DFT results

amorphous InGaZnO4 of low density (5.24 g/cm³), O atom (bonded to 2 In and 1 Ga; 2.93 Å from the defect) at interstitial H (charge +1; as a hydroxyl; nearest metals Zn at 2.5 Å, Zn at 2.5 Å, In at 2.8 Å, In at 2.8 Å and Ga at 2.9 Å) / HSE06 on r2SCAN geometries (remark: such values missed their lab check; a learned potential made the glass; includes a lasting rearrangement of the glass; the sign means little, as η is near 1) / nuclear quadrupole coupling constant C_Q of ¹⁷O 4.81 MHz